Calculated properties

Formula  Case  Method  Remark  Base-10 logarithm of the limiting high-pressure rate constant k$_{∞}$ in cm³ molecule⁻¹ s⁻¹ at 100 °C  Base-10 logarithm of the limiting high-pressure rate constant k$_{∞}$ in cm³ molecule⁻¹ s⁻¹ at 200 °C  Base-10 logarithm of the limiting high-pressure rate constant k$_{∞}$ in cm³ molecule⁻¹ s⁻¹ at 300 °C  Base-10 logarithm of the limiting high-pressure rate constant k$_{∞}$ in cm³ molecule⁻¹ s⁻¹ at 400 °C
gas-phase reaction Hf(MeCp)2(CH3)2 + SiH3OSiOSiH3 → Hf(Si(CH3)(OSiH3)2)(MeCp)2(CH3)  second reactant: a molecular model of a twofold Si, which is a silylene; surface modeled: silica  transition-state theory with Eckart tunneling on PW6B95-D3(BJ)//ωB97X-D3(BJ)  not checked against measurements; overstated, as the saddle lies below the reactants  -12.5  -13.3  -13.9  -14.3
vapor-phase conversion of Al(CH$_{3}$)$_{2}$Cl and SiH$_{2}$I$_{2}$ into Al(CH$_{3}$)$_{2}$I and SiH$_{2}$ClI by exchange of ligands  -  transition-state theory with Eckart tunneling on r²SCAN-D4//ωB97X-D3(BJ)  not checked against measurements  -21.4  -20.1  -19.2  -18.6
the gas-phase protolysis WOF4 + CH3CH(CH3)OH → WO(CH3CH(CH3)O)F3 + HF  -  transition-state theory with Eckart tunneling on r²SCAN-D4//ωB97X-D3(BJ)  the same calculation in ωB97M-V missed its lab check on rates; overstated, as the saddle lies below the reactants  -13.4  -13.8  -14.0  -14.2
vapor-phase conversion of InCl$_{3}$ and BBr$_{3}$ into InBrCl$_{2}$ and BBr$_{2}$Cl by exchange of ligands  -  transition-state theory with Eckart tunneling on ωB97M-V//ωB97X-D3(BJ)  not checked against measurements; overstated, as the saddle lies below the reactants  -11.9  -12.5  -12.9  -13.2
the gas-phase abstraction SnCl4 + GeH3 → SnCl3 + GeH3Cl  -  transition-state theory with Eckart tunneling on ωB97M-V//ωB97X-D3(BJ)  -  -14.7  -14.1  -13.8  -13.5
vapor-phase conversion of RhCl(CO)$_{2}$ and GeH$_{4}$ into RhH(CO)$_{2}$ and GeH$_{3}$Cl by exchange of ligands  -  transition-state theory with Eckart tunneling on PW6B95-D3(BJ)//ωB97X-D3(BJ)  not checked against measurements; overstated, as the saddle lies below the reactants  -10.8  -10.7  -11.0  -11.3
the gas-phase ligand exchange GeH2Cl2 + AlH3 → GeH3Cl + AlH2Cl  -  transition-state theory with Eckart tunneling on PW6B95-D3(BJ)//ωB97X-D3(BJ)  not checked against measurements; overstated, as the saddle lies below the reactants  -11.0  -11.5  -11.8  -11.9
gas-phase protolysis Ru(CH2CHCH2)2(cod) + HCl → Ru(CH2CHCH2)(cod)Cl + CH3CHCH2  cod: 1,5-cyclooctadiene  transition-state theory with Eckart tunneling on PW6B95-D3(BJ)//ωB97X-D3(BJ)  the same calculation in ωB97M-V missed its lab check on rates  -21.5  -19.7  -18.6  -17.7
the gas-phase protolysis Ru(C2H5)Cp(CO)2 + CH3OH → Ru(CH3O)Cp(CO)2 + C2H6  -  transition-state theory with Eckart tunneling on PBE0-D3(BJ)//ωB97X-D3(BJ)  the same calculation in ωB97M-V missed its lab check on rates; part of the path wasn't followed, so the barrier may be higher  -35.1  -31.0  -28.3  -26.3
gas-phase reaction Ru(C2H5)Cp(CO)2 + Si(CH3)(OSiH3)3 → Ru(CH3)Cp(CO)2 + Si(OSiH3)3(CH2CH3)  second reactant: a molecular model of a methyl; surface modeled: a low-k organosilicate  transition-state theory with Eckart tunneling on PBE0-D3(BJ)//ωB97X-D3(BJ)  not checked against measurements; part of the path wasn't followed, so the barrier may be higher; another path may be far faster  -55.9  -47.8  -42.4  -38.7
gas-phase proton-transfer reaction SiH$_{2}$Cl$_{2}$ + PH$_{3}$ → PH$_{2}$SiHCl$_{2}$ + H$_{2}$  -  transition-state theory with Eckart tunneling on PW6B95-D3(BJ)//ωB97X-D3(BJ)  the same calculation in ωB97M-V missed its lab check on rates  -43.2  -37.2  -33.0  -30.0
the gas-phase protolysis Ta(CH3)2(OH)Cl2 + H2O → Ta(CH3)(OH)2Cl2 + CH4  -  transition-state theory with Eckart tunneling on PW6B95-D3(BJ)//ωB97X-D3(BJ)  the same calculation in ωB97M-V missed its lab check on rates  -18.9  -17.9  -17.2  -16.6
homogeneous gas reaction in which RhH(PF$_{3}$)$_{3}$ oxidatively adds H$_{2}$O to afford RhH$_{2}$(OH)(PF$_{3}$)$_{3}$  -  transition-state theory with Eckart tunneling on ωB97M-V//ωB97X-D3(BJ)  this method missed its lab check on rates; may be far slower at low pressure  -32.5  -28.6  -26.0  -24.1
gas-phase proton-transfer reaction TaF$_{3}$I$_{2}$ + HI → TaF$_{2}$I$_{3}$ + HF  -  transition-state theory with Eckart tunneling on r²SCAN-D4//ωB97X-D3(BJ)  the same calculation in ωB97M-V missed its lab check on rates  -18.6  -17.6  -17.0  -16.5
the gas-phase protolysis SiH3N(CH3)2 + CH3C(O)OH → SiH3OC(CH3)(O) + HN(CH3)2  -  transition-state theory with Eckart tunneling on r²SCAN-D4//ωB97X-D3(BJ)  the same calculation in ωB97M-V missed its lab check on rates; overstated, as the saddle lies below the reactants  -10.8  -11.8  -12.4  -12.8
gas-phase protolysis TiCpCl3 + HI → TiCpCl2I + HCl  -  transition-state theory with Eckart tunneling on PBE0-D3(BJ)//ωB97X-D3(BJ)  the same calculation in ωB97M-V missed its lab check on rates  -22.1  -20.4  -19.3  -18.5